DFT results

## ordered Hf₀.₇₅Zr₀.₂₅ (P6₃/mmc)
r2SCAN meta-GGA results
density: 11.49 g/cm³
energy above competing phases: 17 meV/atom
cohesive energy: 6.19 eV/atom
states at Fermi level: 0.63 per eV per atom

## MgCdO2 (Pna21)
HSE06 hybrid DFT results
theoretical band gap: 2.89 eV

## scandium zinc telluride Sc₆ZnTe₂ (Pnma)
r2SCAN meta-GGA results
remark: the magnetic order is undecided
largest atomic moment: 0.09 μB
magnetisation: 0.01 T
size of the spin polarisation at Fermi level: 0.00 %
lead of parallel spins over the best other order: 1 meV per magnetic atom

## Rb3Cd7 (Cmmm)
phonons alone in r2SCAN, at 300 K results
mean free path of electrons at 300 K in r2SCAN, with any correction for spin-orbit coupling: 2.3 nm
phonon-limited resistivity at 300 K in r2SCAN, with any correction for spin-orbit coupling: 119.05 μΩ cm

## Sr2Ho3Se6 (C2/m)
r2SCAN meta-GGA results
product of λ and the phonons' mean square energy in r2SCAN: 48 meV²
logarithmic mean energy of the phonons that couple in r2SCAN: 13.8 meV

## magnesium vanadium oxide MgV₂O₅ (Cmcm)
r2SCAN+U, Reuss's bound at 300 K results
Reuss bulk modulus at 300 K by r2SCAN+U: 104.8 GPa

## K₃AuSn₄ intermetallic (Pmmn)
HSE06 hybrid DFT results
theoretical band gap: 0.71 eV

## SnSiTe3 (P-31m)
Boltzmann equation in r2SCAN+rVV10 results
remark: without scattering by electrons; metallic, and in good metals electrons carry most of the heat; the lattice part leaves out scattering by electrons, so may be too high
lattice thermal conductivity in its worst direction at 300 K by the Boltzmann equation in r2SCAN: 0.95 W/(m K)
mean lattice thermal conductivity at 300 K by the Boltzmann equation in r2SCAN: 2.09 W/(m K)

## chromium uranium oxide Cr₂UO₆ (P3̄1m)
HSE06 hybrid DFT results
remark: without scattering by spins
lattice thermal conductivity along a at 300 K by the Boltzmann equation in HSE06: 23.81 W/(m K)
lattice thermal conductivity along b at 300 K by the Boltzmann equation in HSE06: 23.81 W/(m K)
lattice thermal conductivity along c at 300 K by the Boltzmann equation in HSE06: 25.86 W/(m K)
mean lattice thermal conductivity with one isotope of each element at 300 K by the Boltzmann equation in HSE06: 24.59 W/(m K)
lattice thermal conductivity in its best direction at 300 K by the Boltzmann equation in HSE06: 25.86 W/(m K)

## lithium palladium antimonide LiPd₂Sb (Fm3̄m)
r2SCAN+rVV10 results
lowest optical vibration at Γ: 101 cm⁻¹
highest vibration at Γ, without the longitudinal shift: 334 cm⁻¹

## HfTeS (P3m1)
vdW-DF-cx results
magnetic moment: 0.00 μB per atom

## half-Heusler MgPdSb
G0W0 from r2SCAN results
lifetime of electrons at 2 eV by G0W0: 11.6 fs
inelastic mean free path of electrons at 2 eV by G0W0: 6.1 nm
inelastic mean free path of electrons at 5 eV by G0W0: 2.5 nm
lifetime of holes at 2 eV by G0W0: 4.9 fs
inelastic mean free path of holes at 2 eV by G0W0: 3.0 nm